Calculated properties

Q: What does PBEsol give for UMoB4 (Cmmm)?
A: The calculated band gap is 0.00 eV.

Q: What does HSE06 give for Ba3La3AsP2Se3 (Cm)?
A: The calculated band gap is 1.39 eV.